{"formula": "Al2Zn", "sg": "No. 139", "xc": "r2SCAN", "permittivity at 633 nm (ε1)": -26, "permittivity at 633 nm (ε2)": 42}
{"formula": "Gd3Mg3CuGa2", "sg": "P-62m", "xc": "r2SCAN", "mean Bader basin volume (Gd) [Å³]": 21.0, "mean Bader basin volume (Mg) [Å³]": 8.8, "mean Bader basin volume (Cu) [Å³]": 40.2, "mean Bader basin volume (Ga) [Å³]": 36.6}
{"formula": "MgNa4Br6", "sg": "No. 9", "xc": "r2SCAN+rVV10", "nearest neighbours (Mg–Br) [Å]": 2.46, "nearest neighbours (Na–Br) [Å]": 2.75}
{"formula": "Ce2Hf2O5S2", "sg": "I4/mmm", "xc": "r2SCAN", "mean Bader charge (Ce) [e]": 2.01, "mean Bader charge (Hf) [e]": 2.68, "mean Bader charge (O) [e]": -1.36, "mean Bader charge (S) [e]": -1.28}